DFT results

* HfZrO4 (Pc), S on O's site, on the O site with 2 Hf + 1 Zr neighbours at a mean 2.11 Å, net spin 0 μB at charge +4 and 1 μB at charge +3, in a metastable form at charge +4: r2SCAN meta-GGA (remark: it has rearranged away from the named sites; one charge is never the lowest (negative U); from an extrapolated curve; such barriers missed their lab check, and real ones can be far lower) electron capture barrier from Marcus theory (initial charge state +4) 0.37 eV
* Ca,Nb-codoped polar orthorhombic HfO2 (Pca2₁) with 6.25% Ca and 12.5% Nb on the cation sites, fully relaxed Hf26Nb4Ca2O64 supercell, one special quasi-random structure: r²SCAN+rVV10 ρ 9.555 g cm⁻³, effective polar phonon frequency ω_eff 284 cm-1
* h-boron nitride, N–H defect pair (N_B–H_i), at the measured lattice, charge 0, spin 1/2, about Cs symmetry, nucleus: B with 3 N at 1.43 to 1.44 Å, 2.44 Å from the atom with the most spin, mean of 2 alike: r²SCAN on HSE06 geometries C_Q(¹¹B) 3.66 MHz, ∫(ρ↑ − ρ↓) dV over the atom's Voronoi cell 0.019 electrons
* amorphous oxide with a metal composition of In:Ga:Zn = 1:3:6, O atom (bonded to 2 In and 2 Zn; 3.22 Å from the defect) at interstitial H (charge +1; as a hydroxyl; nearest metals Zn at 2.4 Å, Zn at 2.4 Å, Zn at 2.5 Å, Ga at 2.6 Å and Zn at 2.6 Å): r2SCAN meta-GGA (remark: not checked against measurements; a learned potential made the glass; without the cell's charged background, about 0.2 eV higher per unit of positive charge; with the core hole its sign may differ) O 1s binding energy shift in the initial-state approximation, relative to the O mean in the pristine film 0.16 eV, initial-state ΔBE(O 1s) vs. the same atom without the defect -0.27 eV
* the gas-phase oxidative addition TaHCp2 + HF → TaH2Cp2F: PBE0-D3(BJ)//ωB97X-D3(BJ) (remark: the same calculation in ωB97M-V missed its lab check on activation energies; strong spin-orbit coupling is left out) H(TS) − H(separated reactants) at 298 K on the singlet (S = 0) surface -20.2 kJ mol⁻¹
* Si substituting for Ru at the coincidence interface of RuAl(110) with O-terminated α-quartz SiO2(0001), substituting for Ru 2.4 Å from the interface plane, one solute atom per 1.26 nm², matched at 10:6 surface cells, rotated by 0°, SiO2 strained by 1.1% and -1%: r2SCAN meta-GGA (remark: not checked against measurements; an idealized interface, with no sites tried inside the SiO2; the partner has distorted; may not be fully relaxed; the host has moments that may be an artifact; the interface was relaxed in a higher electronic state) bulk-to-segregation-site energy difference for the solute, substitutional in bulk RuAl as reference (negative = exothermic segregation) -2.80 eV
* a-HfO2 surface at a coverage of 6.7 OH/nm², band of the Hf-Cl stretch of Cl bonded to Hf (the lower in wavenumber of 2 such; one mode per cell) at the reacting site after the step O-HfCl3* + H2O → O-HfCl2(OH)* + HCl (earlier: HfCl4 binds at O-H and loses Cl as HCl), 1.2 nm² per periodic cell: DFT (PBEsol) (remark: not checked against measurements; one small patch, and a learned potential made the glass; the product may have lower forms; less sure, as it couples to atoms that were held) surface-normal component of the infrared intensity per cell 4.8 km/mol
* a-InZnO (In:Zn = 2:1), In atom (bonded to 6 O at 2.07 to 2.46 Å), defect-free, melt-quenched sample 7: HSE06 on r²SCAN geometries (remark: such values missed their lab check, which had only other elements; a learned potential made the glass; the sign means little, as η is near 1) ¹¹⁵In C_Q -314 MHz
* wurtzite gallium nitride, Cd–Mn defect pair (Cd_Ga–Mn_Ga), lowest-energy configuration for each charge state: r2SCAN meta-GGA (remark: not checked against measurements) lowest eigenvalue of the elastic dipole tensor in charge state 0 (positive for lattice expansion) 6.6 eV, middle principal value of the elastic dipole tensor P_ij at q = 0 (positive = expands the crystal) 7.7 eV, elastic dipole tensor, max. principal value (q = 0, > 0 for expansion) 13.3 eV
* the reaction MoO2Cl2* → MoOCl2* + O* on Si-terminated Mo3Si(110) precovered with 7.4 Cl per nm², 1.35 nm² cell: harmonic transition-state theory on optB88-vdW//rev-vdW-DF2 (remark: the same calculation in rev-vdW-DF2 missed its lab check on clean surfaces' barriers; the layer rearranges into a higher form than its reference, and a lower one may exist; may be too fast, as any rise to the separated fragments isn't counted) log10 of the rate constant of the forward reaction in s⁻¹ at 200 °C 9.3, log10 of the rate constant of the forward reaction in s⁻¹ at 300 °C 10.0, log10 of the rate constant of the forward reaction in s⁻¹ at 400 °C 10.4
* a shorted capacitor of polar (Pca21) ZrO2 (001) between LaO-ended LaNiO3(001) electrodes, 8 cation planes thick, cubic perovskite LaNiO3 strained to fit the film, abrupt single-domain model, polarization counted from cubic fluorite: LDA on r²SCAN+rVV10 geometries (remark: the same calculation in r2SCAN+rVV10 missed its lab check; the electrode is strained by up to 5.7%; an electrode reconstructed; includes any change in the interface's bonding) n-type SBH difference between polarization states (away from minus toward the electrode) 0.36 eV
* NH3* + I* → NH2* + HI* reaction on η2-phase CuAl(001) (Al/Cu-terminated, b < c < a): harmonic transition-state theory on optB88-vdW//rev-vdW-DF2 (remark: the same calculation in rev-vdW-DF2 missed its lab check on barriers) log10 of the reverse rate constant in s⁻¹ at 300 °C, per site at unit coverages 9.1
* β-Si3N4(0001) with NH2 and NH coverages of 6.0 and 6.0 nm⁻², band of the rock of NH2 bonded to Si (mixed with the Si-N stretch of NH2 bonded to Si; one mode per cell) at the reacting site after the step N-MoCl4* + NH3 → N-MoCl3(NH2)* + HCl (earlier: MoCl5 binds at N-H and loses Cl as HCl; one surface proton had also moved), 1.5 nm² per periodic cell: rev-vdW-DF2 (remark: such values missed their lab check in r2SCAN+rVV10; the product may have lower forms) band position (harmonic approximation) 867 cm-1
* (101) face of α-cristobalite (SiO2) bearing 4.9 single silanols (≡Si–OH) per square nanometre, reaction O-H* + BEt3 → O-BEt2* + C2H6 (first ligand exchange), A_cell = 1.63 nm²: transition-state theory on HSE06-D3(BJ)//r²SCAN+rVV10 with a ωB97M-V cluster correction (remark: r2SCAN+rVV10 missed its lab check on barriers) decadic logarithm of the unimolecular rate constant (s⁻¹) for reaction of the adsorbed complex at 100 °C -1.6, decadic logarithm of the unimolecular rate constant (s⁻¹) for reaction of the adsorbed complex at 200 °C 1.2, decadic logarithm of the unimolecular rate constant (s⁻¹) for reaction of the adsorbed complex at 300 °C 3.1, decadic logarithm of the unimolecular rate constant (s⁻¹) for reaction of the adsorbed complex at 400 °C 4.4
* interstitial O at the interfaces of SiO2 on both polar surfaces of GaN, 5.1 Å into the GaN from interface 2, the N face, (000-1), of GaN against SiO2, bonded to 4 Ga at charge +2, bonded to 3 Ga at charge -2: TASK (remark: one site in one model; includes a wider rearrangement of the stack; the defect moves or rebonds away from this site; the same calculation in HSE06 missed its lab check) disproportionation energy U_eff for 2 D^q → D^(q+1) + D^(q−1), q = +1 -0.23 eV, disproportionation energy U_eff for 2 D^q → D^(q+1) + D^(q−1), q = 0 1.81 eV
* OsAl (Pm-3m), vacancy-mediated migration of La, starting from an La_Os–V_Os pair, whose minimum-energy arrangement puts La on the Al sublattice: r2SCAN meta-GGA Bader charge on La in the most stable configuration 0.85 e, m_La, lowest-energy state 0 μ_B, defect relaxation volume in the ground state 14.3 Å³, nearest lanthanum-osmium separation in the lowest-energy state 2.60 Å, nearest lanthanum-aluminum separation in the lowest-energy state 2.87 Å
* substitutional In replacing one Ti atom at a depth of 2.2 Å beneath the TiN(100) surface: r²SCAN+rVV10 on rescaled rev-vdW-DF2 geometries (remark: the same calculation in rev-vdW-DF2 missed its lab check on pure metals) substitution energy of In for Ti (In referenced to gas-phase InH3 minus 3/2 H2, Ti to solid Ti) 4.22 eV, segregation energy E_seg with respect to the same type of site at a depth of 4.2 Å (negative if this site is favoured) 0.22 eV
* tungsten (Pm-3n), vacancy-mediated migration of K, on the W sublattice, in a pair with one W vacancy: RPBE on r²SCAN geometries (remark: not checked against measurements) activation energy for migration in the [010] direction 4.65 eV, upper bound on the 3D migration barrier 5.14 eV, highest transition-state energy among the impurity hops, referenced to the ground-state impurity–vacancy complex 4.65 eV, binding energy of the solute–vacancy pair (positive values mean binding) 3.10 eV
* reaction Ir(CH2CHCHCH2)(Cp)* → Ir(cyclo[CCHCHCHCH])(CH2CHCHCH2)* + H* on Ir(211): harmonic transition-state theory on RPBE//rev-vdW-DF2 log10 of the rate constant of the forward reaction in s⁻¹ at 200 °C 10.7, log10 of the rate constant of the forward reaction in s⁻¹ at 300 °C 11.1, log10 of the rate constant of the forward reaction in s⁻¹ at 400 °C 11.5
* clean Ru(0001), band of the antisymmetric C-H stretch of CH2 bonded to C and three Ru (one mode per cell) at the reacting site before the step Et* → CH2=CH2* + H* (earlier: Et is adsorbed alone), 1.0 nm² per periodic cell: DFT (PBEsol) (remark: such values missed their lab check in r2SCAN+rVV10) band position (harmonic approximation) 2207 cm-1
* wurtzite GaN with In on 16.7% of the cation sites, (0001) film at -2% biaxial strain, one quasi-random Ga40In8N48 cell, lowest unconstrained path found for polarization reversal in 48 formula units: r²SCAN+rVV10 (remark: not checked against measurements) transition-state energy for polarization switching, relative to the initial polar state 128.9 meV per formula unit
* A-lanthanum oxide, Bi substituting for La (Bi_La), total spin moment of 1 μB in the -1 charge state and 0 μB in the -2 charge state: DD-r²SCAN (remark: one charge is never the lowest (negative U); the same atoms are lower as another defect; the host also self-traps holes; such barriers missed their lab check, and real ones can be far lower) non-radiative hole-capture barrier by Marcus theory, starting from charge state -2 1.86 eV
* alpha-gallium oxide (R-3c), Pt in an interstitial position (Pt_i): DD-RSH-CAM nearest-neighbor Pt-O distance (charge state +3) 2.00 Å, nearest-neighbor Pt-O distance (charge state +2) 1.99 Å, nearest-neighbor Pt-O distance (charge state 0) 1.90 Å
* amorphous In-Ga-Zn oxide (In:Ga:Zn = 2:1:3), O atom (bonded to 2 In and 2 Zn; 3.10 Å from the defect) at an O vacancy holding one H (charge +1; as H on metal; the missing O was bonded to 1 Ga and 3 Zn; nearest metals Zn at 1.8 Å, Zn at 2.0 Å, Zn at 2.3 Å, Ga at 2.9 Å and Zn at 3.4 Å): HSE06 on r²SCAN geometries (remark: such values missed their lab check; a learned potential made the glass) ¹⁷O quadrupole coupling constant (C_Q) 3.24 MHz